Calculated properties

[GGA-PBEsol] In₃GaAs₄ in P3m1: average volume per atom = 26.8 A^3/atom
[RPBE] Ag₂PdBr₄ in P4/mmm: average volume per atom = 30.0 A^3/atom